With r2SCAN, we obtain for Nb12Li7O24 (P-1) a crystal density of 5.49 g/cm³, a ΔE vs. competing phases of 75 meV/atom, a cohesive energy of 6.23 eV per atom and a N(E_F) of 0.14 per eV per atom.
Calculations on EuSnI4 (P21) with r2SCAN yield a crystal density of 5.09 g/cm³, a ΔE vs. competing phases of 22 meV/atom and a cohesive energy of 2.92 eV per atom.
With r2SCAN, we obtain for K3NS2O6·H2O (P-1) a crystal density of 2.46 g/cm³, a ΔE vs. competing phases of 92 meV/atom and a cohesive energy of 4.08 eV per atom.
With r2SCAN, we obtain for TaTi2Ge2 (P4/mbm) a crystal density of 8.75 g/cm³, a ΔE vs. competing phases of -1 meV/atom, a cohesive energy of 5.66 eV per atom and a N(E_F) of 0.43 per eV per atom.